Relaxed structures from a DFT study of Ni on Ge's site at the perfect screw dislocation in Ge (Fd-3m)

They can include metastable forms and reference structures, such as a clean host or a free molecule. Learned potentials proposed many of the starting structures, and made any amorphous part.

The defect in the dipole's cell (Ge575Ni, charge -1, net moment 1 μB), relaxed in r2SCAN:
576
Lattice="21.2816 -19.7002 2.0054 20.7081 19.7002 -2.014 0 0 16.0607" pbc="T T T"
Ge 30.176 10.25 -1.011
Ge 27.841 9.478 -0.785
Ge 13.868 6.907 -0.654
Ge 13.869 9.366 -0.718
Ge 25.525 6.204 -0.582
Ge 16.188 10.208 -0.581
Ge 23.178 10.28 -0.573
Ge 25.489 13.587 -0.612
Ge 18.557 6.138 -0.486
Ge 20.873 6.981 -0.48
Ge 20.859 9.441 -0.525
Ge 16.183 12.669 -0.547
Ge 23.168 12.743 -0.518
Ge 18.5 13.508 -0.473
Ge 18.593 3.68 -0.337
Ge 18.473 15.967 -0.337
Ge 20.78 16.819 -0.315
Ge 20.713 19.276 -0.058
Ge 16.453 0.381 -0.023
Ge 23.359 0.442 -0.018
Ge 40.804 0.404 0.002
Ge 14.195 -0.473 0.056
Ge 5.837 0.471 0.086
Ge 30.09 0.571 0.214
Ge 25.768 -3.637 0.442
Ge 14.119 -2.937 0.38
Ge 5.714 2.921 0.376
Ge 36.065 3.622 0.388
Ge 33.751 2.751 0.503
Ge 28.075 -2.758 0.597
Ge 8.046 3.673 0.634
Ge 11.829 -6.295 0.747
Ge 11.839 -3.875 0.67
Ge 8.045 6.154 0.739
Ge 30.441 -6.927 0.909
Ge 31.358 6.975 0.865
Ge 31.365 9.434 0.944
Ge 30.453 -9.407 0.972
Ge 10.355 9.43 1.02
Ge 9.475 -6.989 1.079
Ge 10.358 6.96 1.097
Ge 32.766 -6.149 1.238
Ge 29.01 6.283 1.196
Ge 12.693 10.202 1.241
Ge 32.754 -3.669 1.346
Ge 28.999 3.87 1.268
Ge 26.679 10.284 1.277
Ge 26.676 12.753 1.342
Ge 7.065 -2.776 1.439
Ge 12.755 2.8 1.411
Ge 15.052 6.108 1.402
Ge 24.364 7.001 1.449
Ge 17.362 9.403 1.443
Ge 24.353 9.462 1.417
Ge 15.007 13.488 1.448
Ge 26.715 2.954 1.537
Ge 22.046 6.164 1.535
Ge 17.373 6.943 1.494
Ge 19.68 10.243 1.483
Ge 19.667 12.701 1.528
Ge 21.982 13.543 1.515
Ge 4.75 -3.644 1.56
Ge 35.092 -2.931 1.592
Ge 15.074 3.646 1.555
Ge 10.757 -0.567 1.678
Ge 19.77 2.857 1.705
Ge 22.077 3.705 1.68
Ge 21.949 16.001 1.661
Ge 34.957 -0.483 1.876
Ge 17.551 -0.452 2.043
Ge 2.288 0.438 1.987
Ge 12.974 0.371 1.97
Ge 19.854 0.403 1.993
Ge 37.282 0.375 1.983
Ge 24.528 -0.355 2.064
Ge 6.974 -0.341 2.117
Ge 26.832 0.549 2.058
Ge 20.037 -16.84 2.271
Ge 22.343 -15.983 2.297
Ge 22.28 -3.673 2.328
Ge 17.602 -2.909 2.287
Ge 37.248 2.824 2.347
Ge 22.32 -13.524 2.435
Ge 19.969 -6.989 2.449
Ge 15.293 -3.753 2.389
Ge 24.597 -2.812 2.403
Ge 4.542 3.741 2.39
Ge 17.655 -12.763 2.474
Ge 24.635 -12.68 2.516
Ge 17.651 -10.3 2.529
Ge 19.971 -9.452 2.489
Ge 15.305 -6.21 2.526
Ge 22.286 -6.137 2.466
Ge 15.333 -13.609 2.562
Ge 24.635 -10.217 2.554
Ge 26.956 -6.907 2.642
Ge 10.627 -2.894 2.616
Ge 32.52 3.6 2.634
Ge 12.989 -9.494 2.732
Ge 26.951 -9.368 2.7
Ge 12.992 -7.044 2.741
Ge 29.251 -3.539 2.786
Ge 29.884 0.479 2.815
Ge 9.201 3.008 2.767
Ge 32.531 6.079 2.788
Ge 29.269 -6.052 2.854
Ge 30.176 10.26 3.01
Ge 9.104 0.597 3.051
Ge 33.972 -7.043 3.241
Ge 8.3 -6.134 3.159
Ge 30.174 2.895 3.159
Ge 11.548 6.119 3.176
Ge 8.316 -3.658 3.282
Ge 11.553 3.646 3.32
Ge 27.849 7.009 3.269
Ge 13.862 9.402 3.302
Ge 27.846 9.471 3.263
Ge 31.601 -2.865 3.377
Ge 13.873 6.936 3.367
Ge 16.188 10.217 3.434
Ge 23.175 10.271 3.441
Ge 25.484 13.573 3.391
Ge 18.549 6.13 3.526
Ge 25.529 6.184 3.455
Ge 20.866 6.973 3.531
Ge 20.855 9.433 3.487
Ge 16.177 12.676 3.467
Ge 23.166 12.732 3.493
Ge 18.493 13.517 3.543
Ge 36.272 -3.753 3.592
Ge 3.544 -2.839 3.63
Ge 16.268 2.818 3.623
Ge 25.561 3.722 3.572
Ge 38.582 -2.911 3.693
Ge 23.249 2.885 3.708
Ge 18.581 3.669 3.672
Ge 18.466 15.977 3.681
Ge 20.773 16.825 3.705
Ni 27.973 -0.398 3.84
Ge 38.522 -0.453 3.931
Ge 3.378 -0.394 3.984
Ge 21.021 -0.421 4.027
Ge 16.316 0.372 3.996
Ge 23.309 0.43 4.009
Ge 33.899 0.367 4.003
Ge 40.827 0.4 3.987
Ge 20.691 19.28 3.984
Ge 13.995 -0.489 4.105
Ge 5.637 0.459 4.068
Ge 23.519 -16.808 4.276
Ge 18.855 -16.028 4.313
Ge 18.771 -3.731 4.311
Ge 21.078 -2.877 4.293
Ge 31.642 -0.529 4.287
Ge 18.791 -6.19 4.447
Ge 14.116 -2.938 4.393
Ge 5.712 2.923 4.393
Ge 36.054 3.642 4.417
Ge 18.832 -13.566 4.46
Ge 25.807 -13.501 4.526
Ge 21.149 -12.717 4.453
Ge 21.145 -10.254 4.499
Ge 23.465 -9.406 4.545
Ge 16.476 -7.033 4.521
Ge 23.467 -6.939 4.5
Ge 25.825 -3.606 4.468
Ge 14.153 -12.803 4.618
Ge 16.475 -9.494 4.553
Ge 25.789 -6.083 4.607
Ge 11.782 -3.689 4.646
Ge 33.734 2.796 4.556
Ge 28.128 -12.683 4.703
Ge 14.159 -10.343 4.688
Ge 28.128 -10.224 4.721
Ge 11.782 -6.169 4.748
Ge 28.1 -2.578 4.709
Ge 7.991 3.86 4.69
Ge 8.001 6.281 4.771
Ge 30.455 -6.969 4.906
Ge 31.347 6.926 4.865
Ge 30.454 -9.434 4.974
Ge 10.361 9.435 5.036
Ge 31.352 9.398 4.951
Ge 9.468 -6.972 5.107
Ge 10.355 6.973 5.106
Ge 32.812 -6.286 5.235
Ge 29.036 6.102 5.214
Ge 32.818 -3.865 5.308
Ge 29.035 3.61 5.287
Ge 12.692 10.214 5.287
Ge 26.661 10.307 5.29
Ge 7.075 -2.819 5.419
Ge 15.05 6.092 5.415
Ge 24.347 9.462 5.434
Ge 26.658 12.765 5.362
Ge 12.765 2.762 5.457
Ge 26.735 2.766 5.534
Ge 22.036 6.165 5.549
Ge 17.371 6.937 5.509
Ge 24.353 6.999 5.463
Ge 17.361 9.4 5.456
Ge 19.682 10.241 5.495
Ge 19.671 12.702 5.538
Ge 15.011 13.487 5.472
Ge 21.99 13.546 5.526
Ge 4.756 -3.665 5.561
Ge 35.098 -2.94 5.602
Ge 15.082 3.624 5.574
Ge 26.846 0.242 5.733
Ge 9.073 0.551 5.694
Ge 19.758 2.857 5.716
Ge 22.066 3.707 5.685
Ge 21.96 16.008 5.671
Ge 35.149 -0.476 5.909
Ge 17.544 -0.457 6.008
Ge 6.857 -0.389 5.981
Ge 24.493 -0.409 6.042
Ge 19.829 0.401 5.977
Ge 37.415 0.373 5.996
Ge 12.857 0.327 6.133
Ge 2.284 0.435 6.054
Ge 20.041 -16.845 6.28
Ge 22.348 -15.995 6.306
Ge 22.243 -3.703 6.338
Ge 17.591 -2.912 6.292
Ge 22.324 -13.534 6.448
Ge 15.285 -3.762 6.407
Ge 24.548 -2.855 6.389
Ge 37.266 2.818 6.35
Ge 4.538 3.74 6.403
Ge 17.652 -12.759 6.492
Ge 24.639 -12.691 6.53
Ge 17.648 -10.3 6.546
Ge 19.964 -9.458 6.507
Ge 19.957 -7.001 6.466
Ge 15.3 -6.221 6.533
Ge 22.27 -6.157 6.48
Ge 15.333 -13.599 6.59
Ge 24.632 -10.232 6.567
Ge 26.954 -6.952 6.649
Ge 9.202 2.875 6.635
Ge 12.974 -9.507 6.715
Ge 26.957 -9.417 6.707
Ge 12.977 -7.044 6.704
Ge 29.271 -3.689 6.712
Ge 32.494 3.625 6.693
Ge 10.629 -3.021 6.78
Ge 32.518 6.1 6.817
Ge 29.279 -6.148 6.859
Ge 31.691 -0.624 6.936
Ge 30.171 10.238 7.016
Ge 10.728 -0.612 7.067
Ge 8.279 -6.13 7.185
Ge 31.614 -3.034 7.242
Ge 11.528 6.112 7.185
Ge 27.839 7 7.222
Ge 27.839 9.457 7.24
Ge 33.971 -7.029 7.303
Ge 8.277 -3.66 7.331
Ge 30.179 2.852 7.339
Ge 11.513 3.637 7.304
Ge 13.87 9.364 7.311
Ge 25.536 6.138 7.434
Ge 13.868 6.905 7.376
Ge 16.188 10.207 7.449
Ge 25.488 13.588 7.418
Ge 25.562 3.659 7.547
Ge 18.555 6.138 7.544
Ge 20.87 6.98 7.549
Ge 20.857 9.441 7.505
Ge 23.177 10.28 7.456
Ge 16.184 12.668 7.482
Ge 23.167 12.744 7.512
Ge 36.274 -3.755 7.603
Ge 3.566 -2.842 7.634
Ge 16.284 2.826 7.649
Ge 18.499 13.508 7.557
Ge 38.579 -2.91 7.718
Ge 23.235 2.875 7.708
Ge 18.59 3.68 7.69
Ge 18.474 15.967 7.692
Ge 20.781 16.821 7.715
Ge 33.825 0.315 7.871
Ge 38.52 -0.456 7.991
Ge 3.518 -0.393 8.005
Ge 20.974 -0.428 8.026
Ge 27.806 -0.421 7.987
Ge 16.452 0.379 8.004
Ge 23.27 0.423 7.984
Ge 40.804 0.404 8.026
Ge 20.713 19.278 7.968
Ge 14.193 -0.473 8.085
Ge 5.837 0.471 8.117
Ge 23.512 -16.806 8.301
Ge 18.864 -16.025 8.323
Ge 18.756 -3.729 8.325
Ge 21.061 -2.881 8.304
Ge 30.023 0.531 8.292
Ge 14.117 -2.939 8.409
Ge 5.713 2.92 8.406
Ge 36.064 3.619 8.421
Ge 18.835 -13.567 8.471
Ge 21.15 -12.722 8.464
Ge 21.141 -10.264 8.512
Ge 16.464 -7.033 8.539
Ge 23.452 -6.963 8.511
Ge 18.779 -6.189 8.462
Ge 25.755 -3.665 8.457
Ge 33.748 2.752 8.539
Ge 25.808 -13.501 8.55
Ge 14.141 -12.782 8.638
Ge 16.469 -9.493 8.569
Ge 23.458 -9.421 8.559
Ge 25.771 -6.125 8.611
Ge 28.082 -2.826 8.622
Ge 14.143 -10.313 8.703
Ge 11.838 -3.879 8.699
Ge 8.047 3.671 8.665
Ge 28.122 -12.665 8.771
Ge 28.126 -10.212 8.768
Ge 11.826 -6.301 8.776
Ge 8.045 6.151 8.771
Ge 30.464 -6.981 8.928
Ge 31.348 6.962 8.895
Ge 30.464 -9.444 9
Ge 31.357 9.424 8.974
Ge 9.472 -6.998 9.108
Ge 10.36 6.953 9.133
Ge 10.359 9.419 9.058
Ge 28.995 6.263 9.225
Ge 32.778 -6.173 9.266
Ge 28.984 3.841 9.292
Ge 12.696 10.193 9.274
Ge 26.68 10.279 9.299
Ge 32.778 -3.695 9.361
Ge 12.755 2.802 9.443
Ge 15.052 6.108 9.434
Ge 24.356 9.449 9.435
Ge 26.676 12.75 9.368
Ge 7.065 -2.776 9.469
Ge 17.373 6.943 9.525
Ge 24.369 6.981 9.457
Ge 17.361 9.403 9.474
Ge 19.679 10.243 9.513
Ge 15.011 13.484 9.479
Ge 21.981 13.545 9.544
Ge 4.75 -3.643 9.591
Ge 35.107 -2.938 9.619
Ge 26.707 2.896 9.592
Ge 15.075 3.646 9.587
Ge 22.045 6.16 9.561
Ge 19.666 12.702 9.559
Ge 10.76 -0.568 9.711
Ge 19.765 2.853 9.733
Ge 22.074 3.701 9.702
Ge 21.948 16.003 9.692
Ge 34.984 -0.487 9.895
Ge 26.634 0.433 9.93
Ge 24.374 -0.403 10.046
Ge 2.288 0.439 10.016
Ge 12.977 0.372 10.003
Ge 19.838 0.4 10.026
Ge 37.301 0.373 10.007
Ge 17.54 -0.455 10.077
Ge 6.974 -0.341 10.148
Ge 20.035 -16.841 10.299
Ge 22.342 -15.985 10.326
Ge 22.239 -3.7 10.348
Ge 17.596 -2.912 10.319
Ge 15.289 -3.756 10.42
Ge 24.546 -2.85 10.396
Ge 37.253 2.823 10.376
Ge 4.542 3.741 10.42
Ge 22.318 -13.526 10.465
Ge 17.652 -12.768 10.504
Ge 24.633 -12.685 10.546
Ge 19.963 -9.462 10.519
Ge 19.955 -7.002 10.477
Ge 22.269 -6.157 10.491
Ge 15.331 -13.612 10.592
Ge 17.646 -10.306 10.559
Ge 24.633 -10.224 10.583
Ge 15.3 -6.214 10.557
Ge 10.629 -2.895 10.647
Ge 26.949 -9.379 10.728
Ge 26.955 -6.922 10.668
Ge 32.543 3.636 10.674
Ge 12.983 -9.501 10.762
Ge 12.988 -7.05 10.771
Ge 29.308 -3.658 10.753
Ge 9.201 3.008 10.799
Ge 32.543 6.105 10.822
Ge 29.294 -6.129 10.868
Ge 30.092 0.583 10.932
Ge 30.176 10.263 11.039
Ge 9.105 0.597 11.082
Ge 8.3 -6.136 11.187
Ge 30.192 2.994 11.216
Ge 11.547 6.12 11.213
Ge 33.98 -7.053 11.273
Ge 8.317 -3.66 11.311
Ge 27.845 7.017 11.294
Ge 13.862 9.401 11.337
Ge 27.845 9.476 11.289
Ge 31.625 -2.904 11.388
Ge 11.553 3.647 11.355
Ge 13.873 6.935 11.401
Ge 25.485 13.573 11.418
Ge 25.525 6.193 11.474
Ge 20.856 9.432 11.516
Ge 16.189 10.216 11.467
Ge 23.177 10.268 11.46
Ge 16.176 12.676 11.501
Ge 23.167 12.73 11.517
Ge 36.279 -3.758 11.622
Ge 25.543 3.735 11.593
Ge 18.551 6.129 11.556
Ge 20.869 6.972 11.56
Ge 18.493 13.517 11.576
Ge 38.587 -2.913 11.724
Ge 3.544 -2.838 11.66
Ge 16.27 2.818 11.655
Ge 23.239 2.889 11.735
Ge 18.583 3.668 11.703
Ge 18.466 15.977 11.715
Ge 20.773 16.825 11.737
Ge 27.969 -0.344 11.892
Ge 38.535 -0.454 11.959
Ge 3.376 -0.393 12.014
Ge 16.321 0.372 12.036
Ge 23.288 0.437 12.039
Ge 33.969 0.371 12.026
Ge 40.835 0.401 12.016
Ge 20.69 19.28 12.018
Ge 13.999 -0.488 12.141
Ge 21.007 -0.421 12.064
Ge 5.636 0.459 12.099
Ge 23.519 -16.808 12.306
Ge 18.858 -16.029 12.344
Ge 18.769 -3.73 12.344
Ge 21.076 -2.877 12.325
Ge 31.756 -0.576 12.297
Ge 14.117 -2.937 12.426
Ge 5.711 2.923 12.424
Ge 36.066 3.644 12.449
Ge 18.832 -13.567 12.49
Ge 21.148 -12.72 12.484
Ge 21.141 -10.258 12.529
Ge 23.455 -6.951 12.526
Ge 18.791 -6.189 12.478
Ge 25.747 -3.636 12.474
Ge 25.806 -13.501 12.557
Ge 14.163 -12.79 12.649
Ge 16.479 -9.489 12.583
Ge 23.46 -9.414 12.575
Ge 16.477 -7.029 12.552
Ge 25.775 -6.104 12.628
Ge 28.064 -2.773 12.598
Ge 33.747 2.8 12.587
Ge 28.127 -12.684 12.734
Ge 14.164 -10.334 12.719
Ge 11.783 -3.688 12.678
Ge 7.991 3.862 12.721
Ge 28.127 -10.225 12.753
Ge 11.783 -6.168 12.779
Ge 8 6.283 12.802
Ge 30.462 -6.978 12.947
Ge 31.358 6.951 12.9
Ge 30.455 -9.44 13.011
Ge 31.358 9.417 12.983
Ge 9.468 -6.971 13.136
Ge 10.352 6.98 13.143
Ge 10.357 9.446 13.077
Ge 32.819 -6.295 13.266
Ge 32.826 -3.876 13.343
Ge 29.044 3.68 13.341
Ge 29.041 6.154 13.25
Ge 12.69 10.218 13.321
Ge 26.662 10.312 13.318
Ge 7.076 -2.819 13.449
Ge 15.052 6.092 13.447
Ge 26.659 12.768 13.39
Ge 12.767 2.762 13.489
Ge 17.373 6.936 13.54
Ge 24.351 7.014 13.486
Ge 17.363 9.399 13.487
Ge 24.345 9.472 13.458
Ge 19.684 10.24 13.525
Ge 15.008 13.489 13.506
Ge 4.756 -3.666 13.59
Ge 35.106 -2.94 13.631
Ge 26.713 2.923 13.604
Ge 15.084 3.624 13.606
Ge 22.039 6.169 13.579
Ge 19.673 12.702 13.569
Ge 21.992 13.543 13.555
Ge 9.072 0.551 13.724
Ge 19.762 2.857 13.749
Ge 22.068 3.709 13.721
Ge 21.961 16.005 13.701
Ge 35.184 -0.476 13.944
Ge 26.837 0.48 13.92
Ge 6.856 -0.39 14.011
Ge 24.523 -0.38 14.048
Ge 19.849 0.404 14.028
Ge 37.442 0.375 14.029
Ge 17.558 -0.454 14.05
Ge 2.284 0.436 14.086
Ge 12.857 0.327 14.166
Ge 20.044 -16.844 14.311
Ge 22.35 -15.993 14.337
Ge 17.599 -2.909 14.328
Ge 15.292 -3.757 14.44
Ge 22.259 -3.681 14.369
Ge 24.571 -2.827 14.43
Ge 37.275 2.82 14.383
Ge 4.539 3.743 14.434
Ge 22.326 -13.532 14.479
Ge 17.658 -12.754 14.523
Ge 19.971 -9.449 14.537
Ge 19.966 -6.989 14.497
Ge 22.282 -6.142 14.51
Ge 15.34 -13.594 14.62
Ge 24.641 -12.687 14.561
Ge 17.653 -10.293 14.577
Ge 24.633 -10.227 14.598
Ge 15.305 -6.216 14.565
Ge 12.981 -9.495 14.746
Ge 26.958 -9.407 14.737
Ge 12.983 -7.035 14.735
Ge 26.95 -6.94 14.678
Ge 29.259 -3.636 14.746
Ge 9.202 2.875 14.665
Ge 32.507 3.643 14.718
Ge 10.629 -3.021 14.811
Ge 32.53 6.116 14.846
Ge 29.27 -6.111 14.875
Ge 31.717 -0.607 14.919
Ge 10.727 -0.611 15.097
Ge 8.28 -6.128 15.215
Ge 11.528 6.113 15.216
Ge 33.966 -7.024 15.343
Ge 31.618 -3.011 15.26
Ge 11.513 3.638 15.335
Ge 27.841 7.029 15.264
Ge 8.278 -3.659 15.361
Ge 30.195 2.892 15.365
Ge 36.269 -3.753 15.64
Ge 25.541 3.755 15.603
Ge 3.566 -2.844 15.664
Ge 16.287 2.827 15.68
Ge 23.245 2.893 15.746
Ge 38.575 -2.909 15.752
Ge 33.84 0.318 15.888
Ge 38.52 -0.456 16.033
Ge 3.518 -0.394 16.037
Ge 21.036 -0.412 16.073
Ge 27.847 -0.327 16.075
Ge 23.513 -16.805 16.333
Ge 21.089 -2.867 16.345
Ge 18.87 -16.021 16.355
Ge 18.776 -3.717 16.359
Ge 18.84 -13.562 16.502
Ge 21.154 -12.716 16.495
Ge 21.147 -10.256 16.543
Ge 23.46 -6.948 16.544
Ge 18.792 -6.178 16.494
Ge 25.809 -13.497 16.582
Ge 16.477 -9.484 16.6
Ge 23.463 -9.41 16.59
Ge 16.474 -7.024 16.57
Ge 25.778 -6.104 16.644
Ge 14.151 -12.771 16.667
Ge 14.151 -10.303 16.733
Ge 28.122 -12.658 16.801
Ge 28.124 -10.202 16.799
